formula & symmetry & method & B/G & speed of sound (longitudinal) [km s⁻¹] & speed of sound (transverse waves) [km s⁻¹] & average elastic wave velocity v$_m$ [km s⁻¹] & Debye temperature [K] & minimum lattice thermal conductivity [W/(m K)] \\
\hline
ordered CaTe$_{0.2}$Se$_{0.8}$ & I4/m & r²SCAN+rVV10 & 1.47 & 4.95 & 2.96 & 3.27 & 325 & 0.67 \\
C14H14O2S2 & P-1 & r²SCAN+rVV10 & 2.60 & 3.56 & 1.80 & 2.01 & 281 & 0.88 \\
Na$_2$S$_6$Sn$_2$Zn & Fdd2 & r²SCAN+rVV10 & 2.21 & 3.73 & 1.98 & 2.21 & 225 & 0.50 \\
C$_{28}$H$_{22}$N$_2$Nd$_2$O$_{18}$ & P$\bar{1}$ & r²SCAN+rVV10 & 2.20 & 4.60 & 2.45 & 2.73 & 380 & 1.2 \\